DFT results

[optB88-vdW] Ge7C (P-43m): density of states within about 0.2 eV of the Fermi level = 0.096 states/eV per atom
[TM] Ga2MgCoSr (P4/mmm): density of states within about 0.2 eV of the Fermi level = 0.760 states/eV per atom
[rSCAN] Zr5Te4 (I4/m), -1.6% biaxial strain in the (001) plane: density of states within about 0.2 eV of the Fermi level = 0.555 states/eV per atom
[optPBE-vdW] Y3PdIn5 (P-62m), +1.5% uniaxial strain along [1-100], other dimensions held: density of states within about 0.2 eV of the Fermi level = 0.352 states/eV per atom
[mBEEF] Ni3AlZn2Ga (C2/m), -2.4% biaxial strain in the (010) plane: density of states within about 0.2 eV of the Fermi level = 0.457 states/eV per atom
[BEEF-vdW] CoFe7 (R-3m): density of states within about 0.2 eV of the Fermi level = 0.711 states/eV per atom, spin polarisation near the Fermi level = 1.96 %, largest spin moment on one atom = 2.585 μB
[HSE12s+SOC] Nb3ZrC2P2 (P3m1): density of states within about 0.2 eV of the Fermi level = 0.217 states/eV per atom
[GGA-PBEsol] TaHfSi3C5 (Cm), lattice fixed to that of TaTiSi3C5: density of states within about 0.2 eV of the Fermi level = 0.209 states/eV per atom
[vdW-DF3-opt1] In3CuAg4 (P3m1): density of states within about 0.2 eV of the Fermi level = 0.287 states/eV per atom
[PBEsol+SOC] Ni5Si (P-62m): density of states within about 0.2 eV of the Fermi level = 1.227 states/eV per atom
[HSE12s] Al4CuNi (C2/m): density of states within about 0.2 eV of the Fermi level = 0.318 states/eV per atom
[GGA-PBEsol] SnIn2Ag4 (R-3m): density of states within about 0.2 eV of the Fermi level = 0.347 states/eV per atom
[DFT-LDA] Ni7Rh (Fm-3m), biaxially strained by -2.4% in the (001) plane, cell otherwise fixed: density of states within about 0.2 eV of the Fermi level = 1.751 states/eV per atom, spin polarisation near the Fermi level = -44.54 %, largest spin moment on one atom = 0.710 μB, magnetocrystalline anisotropy (positive for an easy axis) = -0.012 meV/atom, magnetocrystalline anisotropy per volume (positive for an easy axis) = -0.195 MJ/m³, orbital moment of the most magnetic element = 0.036 μB
[r2SCAN+SOC] AgPt5Si (P4/mmm): density of states within about 0.2 eV of the Fermi level = 0.678 states/eV per atom
[DFT-LDA] Sc2Cr2CSi2 (C2/m): density of states within about 0.2 eV of the Fermi level = 0.400 states/eV per atom
[WC] WNbTe4, freestanding sheet, in-plane uniaxial ε = +2%, ⊥ shortest lattice translation: density of states within about 0.2 eV of the Fermi level = 0.685 states/eV per atom
[GGA-PBEsol] CaSiS3 (Pm-3m): density of states within about 0.2 eV of the Fermi level = 0.369 states/eV per atom, shear modulus (Hill average) = 41.27 GPa, Young's modulus (Hill average) = 104.9 GPa, elastic constant C11 = 134.8 GPa, elastic constant C12 = 47.14 GPa, elastic constant C44 = 39.66 GPa
[rSCAN] Al3Rh2Fe (P4/mmm): density of states within about 0.2 eV of the Fermi level = 0.362 states/eV per atom
[r2SCAN meta-GGA] TiZr2C2 (Immm): density of states within about 0.2 eV of the Fermi level = 0.502 states/eV per atom, shear modulus (Hill average) = 102.3 GPa, Young's modulus (Hill average) = 255.3 GPa, Poisson's ratio (Hill average) = 0.247, longitudinal speed of sound in a polycrystal = 7.217 km/s, transverse speed of sound in a polycrystal = 4.183 km/s
[HLE17] SnNiCa (P4/nmm), +2% uniaxial deformation along [001]: density of states within about 0.2 eV of the Fermi level = 0.732 states/eV per atom
[DFT-LDA] ZnAuPt2Ba4 (P-6m2), +2.4% biaxial strain parallel to (11-20): density of states within about 0.2 eV of the Fermi level = 0.749 states/eV per atom
[MS1] PtSr2I (P21/m): density of states within about 0.2 eV of the Fermi level = 0.396 states/eV per atom
[r2SCAN meta-GGA] WTi2P2 (P4/mbm), lattice fixed to that of Ti2WB2: density of states within about 0.2 eV of the Fermi level = 0.490 states/eV per atom, shear modulus (Hill average) = 213.1 GPa, Young's modulus (Hill average) = 548.8 GPa, elastic constant C11 = 746.0 GPa, elastic constant C12 = 311.4 GPa, elastic constant C13 = 310.7 GPa
[N12] Co2Rh2Ru3 (C2/m): density of states within about 0.2 eV of the Fermi level = 1.356 states/eV per atom, spin polarisation near the Fermi level = -5.16 %, largest spin moment on one atom = 0.882 μB